Ba2ZrGeO6 in Fm-3m | GGA-PBEsol | formation energy -2.91 eV/atom
C4 Si3 Ti1 in No. 156 | HSE | calculated band gap 1.72 eV
Ba1 Rh2 Si1 in No. 166 | MACE-MPA-0 (machine-learned potential) | volume 22.4 Å³/atom
Ag1 C1 N1 O1 in No. 11 | r2SCAN+D3(BJ) | shortest distance from N to its first shell of neighbours 1.198 Å | longest distance from N to its first shell of neighbours 1.198 Å
SnIrF6 in R-3 | GGA-PBEsol | elastic constant C44 27.85 GPa | Poisson's ratio (Hill average) 0.203 | longitudinal speed of sound in a polycrystal 2.433 km/s | transverse speed of sound in a polycrystal 1.485 km/s | elastic Debye temperature 198.0 K
C3 Ge2 Si6 Sn1 in No. 42 | rSCAN | calculated band gap 0.00 eV
CoBiS in Pmn21, +2.25% biaxial strain in the (010) plane, other dimensions held | r²SCAN | calculated band gap 0.00 eV
Cl1 F1 K2 in No. 166 | PBEsol+D3 | calculated smallest direct gap 4.989 eV
Nb2 Ta1 in No. 63 | r²SCAN | lowest optical phonon at the zone centre (negative if imaginary) 92.15 cm⁻¹
O8 P1 V1 Y2 in No. 119 | r²SCAN | mean electron effective mass 1.84 m_e
Ca2MgAu in Cmmm | r²SCAN | density of states within about 0.4 eV of the Fermi level 0.679 states/eV per atom
Mg1 Sn1 Ti2 in No. 123 | r²SCAN | elastic constant C13 74.18 GPa | elastic constant C33 145.8 GPa | elastic constant C44 88.51 GPa | Poisson's ratio (Hill average) 0.250 | longitudinal speed of sound in a polycrystal 5.734 km/s | transverse speed of sound in a polycrystal 3.310 km/s